Computed values

Sn₂Ge₂SSe₃ (Pm)
functional: GLLB-SC
reciprocal of the direction-averaged inverse hole effective mass: 0.280 mₑ

In₂SiGeO₇ (Cm)
functional: PBEsol
remark: doubtful
reciprocal of the direction-averaged inverse hole effective mass: 2.314 mₑ

TiGe₂O₆ (C222)
functional: PBE
remark: doubtful
reciprocal of the direction-averaged inverse hole effective mass: 3.554 mₑ

ZnCd₂MgTe₄ (Cm)
functional: revPBE+D3(BJ)
reciprocal of the direction-averaged inverse hole effective mass: 0.231 mₑ

1T-SnS₂
functional: PBE+D3(BJ)
reciprocal of the direction-averaged inverse hole effective mass: 0.665 mₑ

2H-WSSe, 2D sheet, layer count 3
functional: r2SCAN+D3(BJ)
reciprocal of the direction-averaged inverse hole effective mass: 1.099 mₑ

Y3TlZnAs4 (P-43m)
functional: GLLB-SC
reciprocal of the direction-averaged inverse hole effective mass: 0.740 mₑ

Sn₃SiS₄Se₄, 2D sheet
functional: LDA
reciprocal of the direction-averaged inverse hole effective mass: 0.456 mₑ

SnHfGe₄Si₂O₁₆ (Cm)
functional: PBE
reciprocal of the direction-averaged inverse hole effective mass: 1.573 mₑ
formation energy referenced to the Pm phases of SnGe₂SiO₈ and HfGe₂SiO₈: 2.860 meV per atom

Al₃GaPSb₂As (Pm)
functional: PBE+D4
reciprocal of the direction-averaged inverse hole effective mass: 0.174 mₑ
formation energy referenced to the Amm2 phases of GaAl₃PSb₃ and GaAl₃PAs₃: 21.68 meV per atom

AsSbI6 (R3), sheet, 1 layer
functional: PBEsol+D3(BJ)
reciprocal of the direction-averaged inverse hole effective mass: 1.162 mₑ

Si2GeO6 (C2)
functional: RPBE
remark: doubtful
reciprocal of the direction-averaged inverse hole effective mass: 3.443 mₑ

Ga₃In₃Se₄Te₂ (Cm), 2D sheet, layer count 2
functional: PBE+D3(BJ)
reciprocal of the direction-averaged inverse hole effective mass: 4.435 mₑ

Al₂Ga₃In₃P₈ (C2)
functional: PBE
reciprocal of the direction-averaged inverse hole effective mass: 0.215 mₑ
formation energy referenced to the Pmm2 phases of Ga₃AlP₄ and In₃AlP₄: 7.888 meV per atom

AgGaBr4 (C2/m)
functional: LDA
reciprocal of the direction-averaged inverse hole effective mass: 1.020 mₑ

Bi₃SbSe₃Te₃, 2D sheet
functional: r2SCAN
reciprocal of the direction-averaged inverse hole effective mass: 0.489 mₑ